G0W0 from r²SCAN, with spin-orbit coupling where it matters, at 300 K predicts that HfO2 (hafnium oxide) (No. 31) has a hole DOS effective mass (G0W0) of 4.47 m₀.